Computed values

PBE predicts that WFe (space group Cmmm, No. 65) (remark: doubtful: it includes the strain energy of another functional's geometry) has an E_f of 0.1 eV/atom.
r2SCAN predicts that SnGe4Si7 (space group Cm, No. 8) has an E_f of 0.1 eV/atom.